tetragonal TaMoFe (space group P4/nmm)
functional: r²SCAN
mean Bader charge (Ta): 0.69 e
mean Bader charge (Mo): -0.29 e
mean Bader charge (Fe): -0.40 e

orthorhombic HfZr3Ni2 (space group Fmm2)
functional: r²SCAN
electrons per atom (filled shells, Hf 5d): 3.1
band centre from the Fermi level (filled shells, Hf 5d): -1.70 eV
electrons per atom (filled shells, Zr 4d): 3.2
band centre from the Fermi level (filled shells, Zr 4d): -1.60 eV
electrons per atom (filled shells, Ni 3d): 8.8
band centre from the Fermi level (filled shells, Ni 3d): -2.36 eV